DFT results

Within r2SCAN+rVV10, C30H18N10PtS6 (#2) is found to have a n(Pt 5d) per atom summed over filled states of 8.4, a normalized first moment of the occupied Pt 5d projected density of states about the VBM of -3.79 eV, a n(C 2p) per atom summed over filled states of 2.6, a normalized first moment of the occupied C 2p projected density of states about the VBM of -4.83 eV, a n(N 2p) per atom summed over filled states of 3.5 and a normalized first moment of the occupied N 2p projected density of states about the VBM of -3.60 eV.

BaBiBSe4 (C2/m) was studied in r2SCAN+rVV10, where its n(Ba 5p) per atom summed over filled states equals 6.0, its normalized first moment of the occupied Ba 5p projected density of states about the VBM equals -12.61 eV, its n(Bi 6s) per atom summed over filled states equals 1.9, its normalized first moment of the occupied Bi 6s projected density of states about the VBM equals -10.33 eV, its n(Bi 6p) per atom summed over filled states equals 2.3 and its n(B 2p) per atom summed over filled states equals 2.3.

Cm2O2(CN2) (#164) was studied in r2SCAN meta-GGA, where its number of electrons in occupied 6d states per curium atom equals 1.2, its centroid of the occupied Cm 6d PDOS (VBM set to zero) equals -3.29 eV, its number of electrons in occupied 5f states per curium atom equals 7.1, its centroid of the occupied Cm 5f PDOS (VBM set to zero) equals -0.97 eV, its n(C 2p) per atom summed over filled states equals 1.9 and its normalized first moment of the occupied C 2p projected density of states about the VBM equals -4.97 eV.

Within r2SCAN+rVV10, Cs3Bi2I6Cl3 (P-3m1) is found to have a n(Cs 5p) per atom summed over filled states of 6.0, a normalized first moment of the occupied Cs 5p projected density of states about the VBM of -7.41 eV, a n(Bi 6s) per atom summed over filled states of 2.0, a normalized first moment of the occupied Bi 6s projected density of states about the VBM of -9.87 eV, a n(Bi 6p) per atom summed over filled states of 2.2 and a n(I 5p) per atom summed over filled states of 5.4.